Computed values

With ωB97X-D3(BJ), we obtain for gas-phase SiH2Cl2 activation by IrCl(CO)3 through oxidative addition to yield IrH(SiHCl2)Cl(CO)3 a Hirshfeld charge on the Ir in the product of 0.04 e. With ωB97X-D3(BJ), we obtain for the gas-phase reaction Ir(hfac)(CO)2 + HI → IrH(hfac)I(CO)2 (hfac: hexafluoroacetylacetonate) (remark: the path may end in a higher isomer of the product) a Hirshfeld charge on the Ir in the product of 0.22 e. Calculations on the gas-phase reaction Ir(hfac)(CO)2 + CH3CH2I → Ir(C2H5)(hfac)I(CO)2 (hfac: hexafluoroacetylacetonate) with ωB97X-D3(BJ) (remark: the path may end in a higher isomer of the product) yield a Hirshfeld charge on the Ir in the product of 0.27 e.